Simulation summary

Calculations on the (001) surface plane of orthorhombic Ba4MgSi2N6 (space group Fddd) (outermost layer Ba, subsurface Ba and 2 N, from the bulk band edges) with r2SCAN (remark: The ionisation energy lies outside the usual range, so it may be wrong) yield an electron affinity of -0.6 eV.
Calculations on orthorhombic BaSeS (space group Cmcm) with r²SCAN+rVV10 yield an energy above hull of 55 meV/atom, a cohesive energy of 4.29 eV/atom and a density of 4.56 g/cm³.
Calculations on the O_i defect in monoclinic HfGe2O6 (space group C2/c) with r²SCAN with HSE06 band edges (remark: further charges may be stable) yield a zero phonon line (hole capture at charge -2) of 3.22 eV, a relaxation energy (hole capture at charge -2) of 1.26 eV, a mean phonon energy (hole capture at charge -2) of 44 meV, a lower bound on the Huang Rhys factor (hole capture at charge -2) of 28.7, a classical barrier to nonradiative capture (hole capture at charge -2) of 0.76 eV and an emission peak if radiative (hole capture at charge -2) of 1.96 eV.
Calculations on N on O's site in GaAl3O6 (space group P-1) (site 2i at 0.26 0.51 0.0) with r²SCAN with HSE06 band edges yield an emission width at 300 K (hole capture at charge -1) of 0.74 eV.
With r²SCAN with HSE06 band edges, we obtain for Cl on S's site in LiAg2PS4 (space group I-42m) (in the growth that favours it most) a formation energy with Fermi level in mid gap of 1.49 eV.
With r2SCAN, we obtain for the (110) surface plane of tetragonal Tm-Cu-In compound Tm2Cu2In (space group P4/mbm) (outermost layer Cu, subsurface Tm2Cu2) a work function of 4.2 eV.
With r²SCAN with HSE06 band edges, we obtain for the F_S defect in monoclinic Cu2HgSiTeS3 (space group Cm) (Wyckoff site 4b, x = 0.35, y = 0.28, z = 0.21, growth conditions minimizing the defect formation energy) (remark: further charges may be stable) a formation energy with Fermi level at valence band top (charge +1) of 0.08 eV, a formation energy with Fermi level at valence band top (charge 0) of 1.15 eV and a formation energy with Fermi level at valence band top (charge -1) of 2.05 eV.
Calculations on the (100) surface plane of tetragonal lanthanum telluride LaTe2 (space group P4/nmm) (outermost layer LaTe2, subsurface LaTe2) with r²SCAN+rVV10 yield an outer atoms move out from slab middle (La) of -0.33 Å.